Calculated properties

crystal & system & functional & remark & relative enthalpy ΔH at 298 K (isolated reactants taken as zero) [kJ/mol] \\
\hline
reactant complex of the gas-phase abstraction Ru(EtCp)(dmpd) + F → Ru(cyclo[C(CHCH3)CHCHCHCH])(dmpd) + HF & doublet; dmpd: 2,4-dimethylpentadienyl & PW6B95-D3(BJ)//ωB97X-D3(BJ) & not checked against measurements & -240.0 \\
MoO2I2·(CH3)3CNH2 reactant complex preceding gas-phase protolysis to MoO2((CH3)3CNH)I + HI & spin singlet & ωB97M-V//ωB97X-D3(BJ) & not checked against measurements & -78.6 \\
product complex for the gas-phase ligand-exchange reaction Ta(CH3)3Cl2 + Zn(C2H5)2 → Ta(C2H5)(CH3)2Cl2 + Zn(C2H5)(CH3) & spin singlet & r2SCAN-D4//ωB97X-D3(BJ) & not checked against measurements & -29.4 \\
entrance complex for the Ti(CH2)Cl3 + HCl abstraction channel of the gas-phase Cl + Ti(CH3)Cl3 reaction & S = 1/2 & ωB97M-V//ωB97X-D3(BJ) & not checked against measurements & -37.5 \\
the product complex of the gas-phase protolysis Co(acac)2 + HI → Co(acac)I + Hacac & quartet; Hacac: acetylacetone (enol), acac: acetylacetonate & PW6B95-D3(BJ)//ωB97X-D3(BJ) & not checked against measurements & -68.0 \\
reactant complex of the gas-phase abstraction Rh(MeCp)(chd) + CH3 → Rh(cyclo[C(CH2)CHCHCHCH])(chd) + CH4 & doublet; chd: 1,3-cyclohexadiene & ωB97M-V//ωB97X-D3(BJ) & not checked against measurements & -2.3 \\
the reactant complex of the gas-phase abstraction Hf(CH3O)4 + CH3 → Hf(CH3O)3(HCHO) + CH4 & doublet & PW6B95-D3(BJ)//ωB97X-D3(BJ) & not checked against measurements & -9.8 \\